First-principles data

reaction Al(EtCp)Cl* → AlCl* + (EtCp)* on Al-terminated RuAl(100) by RPBE//rev-vdW-DF2 (remark: no saddle, and the path may rise further) => energy of the highest point on the proposed path relative to the adsorbed reactant 0.45 eV